With optB88-vdW, we obtain for an ultrathin sheet of PtTeSe₄ (P1̄, #2) (2 layers) (remark: doubtful) an electron band mass of 0.45 m₀.

With TM, we obtain for As substituting for Si (next to 4 C) in Si2C (I-4m2) (1 in 20) a density of electronic states g(E) within roughly 0.4 eV on either side of the Fermi level of 0.175 states/eV per atom.

With r2SCAN, we obtain for a neutral Si vacancy (site 6 of 6) in SnSi3C2Ge2 (P3m1) (48-atom cell, from the pure elements) a ΔE_f of 1.87 eV.

With r2SCAN, we obtain for Pd₅In₂Ge (Pbam, #55) a unit cell dimension a of 5.613 angstrom, a lattice constant b of 10.88 angstrom, a c lattice constant of 4.236 angstrom, a density of 10.71 g/cc, a mean nearest-neighbour distance of 2.608 angstrom and a closest atom–atom distance of 2.504 angstrom.

With SG4, we obtain for the (110) facet of MgSc₅Ni₄ (P4/mmm, #123) (8.9 Å film) a WF of 3.37 eV.

Calculations on ordered Sn₀.₁₂₅Ge₀.₄₃₇₅Si₀.₄₃₇₅ (Pm, #6) with HISS yield a computed maximum gap around the Fermi energy of 0.687 eV and a computed ε(lowest unoccupied) − ε(highest occupied) of 0.687 eV.

Calculations on a Ga-for-Sn substitution (next to 12 Nb) in Ta₂Nb₁₀Sn₃As (Pmmm, #47) (1 in 6) with r2SCAN+SOC (remark: doubtful: it includes the strain energy of another functional's geometry) yield an energy of substitution of 0.11 eV.

With LDA, we obtain for P substituting for N in Ni3N (P6322) (16.7% P) a density of electronic states g(E) within roughly 0.4 eV on either side of the Fermi level of 0.657 states/eV per atom.

Calculations on CaIn2Te2S2 (C2) with DD-RSH-CAM yield a computed band-gap energy of 2.65 eV.

Calculations on a neutral Ga-on-Si antisite (site 2 of 2) in CuGaSi2O6 (R3) (40-atom cell, from the pure elements) with MS-PBEl (remark: doubtful: it includes the strain energy of another functional's geometry) yield a ΔE_f of 1.94 eV.

With PBEsol, we obtain for a neutral Ga-on-Al antisite (site 2 of 2) in Ga2Al3P5 (I-4m2) (50-atom cell, from the pure elements) a ΔE_f of 0.35 eV.

Calculations on the (100) facet of MnNi₃ (I4/mmm, #139) (5.2 Å film) with r2SCAN (remark: not the ground state) yield a density of electronic states g(E) within roughly 0.2 eV on either side of the Fermi level of 0.791 states/eV per atom, a degree of spin polarisation around E_F of -58.79 % and a maximum spin magnetic moment on a single atom of 3.986 μB.

Calculations on a neutral Au antisite on the Ca site in Ca₂Pd₃AuGa₄ (P4̄m2, #115) (30-atom cell, from the pure elements) with SevenNet-0 (machine-learned potential) yield a ΔE_f of 2.06 eV.

Calculations on a neutral Ga vacancy in ScAgGa (P31m) (27-atom cell, from the pure elements) with PET-MAD-S 1.6 (machine-learned potential) yield a ΔE_f of 1.99 eV.

Calculations on Zr₄Zn₆AlSn₅ (Fmmm, #69) with PBEsol yield an E_f of -0.32 eV atom⁻¹.

Calculations on the (100) facet of Ca₂CdBi₂ (Cmc2₁, #36) (9.5 Å film) with HSE06 yield an E_vac − E_VBM of 4.16 eV.

With HSE06, we obtain for the (101̄0) facet of Pd₂NiSb₆ (P3̄1m, #162) (11.4 Å film) a density of electronic states g(E) within roughly 0.2 eV on either side of the Fermi level of 0.453 states/eV per atom.

Calculations on a neutral C antisite on the As site in TiNbCAs (P3̄m1, #164) (32-atom cell, from the pure elements) with PBEsol yield a ΔE_f of 2.72 eV.

With r2SCAN, we obtain for the (001) facet of V₄SbSe₈ (F4̄3m, #216) (10.2 Å film) a surface formation energy of 0.17 J m-2.

With PBEsol, we obtain for MnPbTeO₆ (P312, #149) (remark: not the ground state) a bulk modulus of 108 GPa.

With PBEsol, we obtain for the neutral Y vacancy (next to 3 Sn, 3 Te and 2 Y) in Y₁₀Sn₃Te₃ (P6̄2m, #189) (32-atom cell) a density of electronic states g(E) within roughly 0.4 eV on either side of the Fermi level of 0.739 states/eV per atom.

With r2SCAN, we obtain for ThCuPO (P4/nmm) an E_f of -2.19 eV atom⁻¹.

Calculations on a (100)-oriented film of HfTa₂Al₂ (about 11 Å thick (on the ordered crystal's own axes), with Mg for the outermost Al) with r2SCAN yield a WF of 3.83 eV.

Calculations on the (110) surface of Mg2Rh3In (P4/mmm) (6.6 Å film) with HSE06 (remark: doubtful: it includes the strain energy of another functional's geometry) yield a surface formation energy of 1.63 J m-2.

Calculations on the (112̄0) facet of cesium nickel bromide (CsNiBr₃) (P6₃/mmc, #194) (11.1 Å film) with r2SCAN yield a net magnetization of 0.40 μB per atom.

Calculations on the (110) facet of La₃RhSe₂ (I4/mmm, #139) (12.1 Å film) with BEEF-vdW (remark: doubtful: it includes the strain energy of another functional's geometry) yield a surface formation energy of 0.60 J m-2.

With PBEsol, we obtain for the (110) facet of hafnia (HfO₂) (C2/m, #12) (8.9 Å film) an E_vac − E_VBM of 7.19 eV.

Calculations on the (110) facet of TiCo₂Al₃ (P4/mmm, #123) (7.9 Å film) with r2SCAN yield a surface formation energy of 2.03 J m-2.

With MACE-MPA-0 (machine-learned potential), we obtain for Ag2Cu3Al8 (Cmmm) an E_f of -0.07 eV atom⁻¹.

Calculations on a (0001)-oriented film of MgGa₂ (about 10 Å thick) with LDA yield a WF of 4.56 eV.

Calculations on the (100) surface of BaPtNiAl5 (Imm2) (10.3 Å film) with HSE06 yield a WF of 3.73 eV.

Calculations on the (100) facet of SrIn₅ (Cmmm, #65) (7.0 Å film) with HISS yield a WF of 3.60 eV.